{"formula": "gaseous RhBr", "case": "name: rhodium monobromide", "xc": "ωB97M-V//ωB97X-D3(BJ)", "cation relaxation energy (E_relaxed − E_neutral geometry) [eV]": -0.03, "change in anion energy upon geometry optimization from the neutral structure [eV]": 0.00}
{"formula": "gaseous Ni(CO)3(PF3)", "case": "name: tricarbonyl(trifluorophosphine)nickel", "xc": "ωB97M-V//ωB97X-D3(BJ)", "cation relaxation energy (E_relaxed − E_neutral geometry) [eV]": -0.70}